DFT results

H-terminated Si(100)-(2×1) (one H per dimer atom), etch step (*Si)2(*SiH)CH + F2(g) → (*Si)(*SiH)CHF + *SiF (F2 breaking the C-Si back bond; C in place of the reacting Si atom), supercell cross-section 1.18 nm² by r2SCAN+rVV10 → Δμ_⊥ per cell (outward positive, post-step minus pre-step surface, any gas product gone) -0.18 e Å
H-terminated Ge(100)-(2×1) (one H per dimer atom), etch step F2(g) → F (on a further Ge and a further Ge) + F (on the site's neighbour Ge), with the surface's Ge-Ge parted (the first reaction of F2 near the Ge-Ge back bond of (*Ge)2(*GeH)GeF), supercell cross-section 1.28 nm² by r2SCAN+rVV10 → change in outward dipole moment per cell from the initial surface to the adsorbed products -0.07 e Å
β-Si3N4(0001) with 6.0 Si-H and 6.0 NH per nm², etch step (*N)2(*NH)SiH + H2O(g) → (*N)2SiH(OH)···*NH2 (H2O adding across the Si-N back bond (to *NH)), 1.50 nm² cell by r2SCAN+rVV10 → change in outward dipole moment per cell from the initial surface to the adsorbed products -0.06 e Å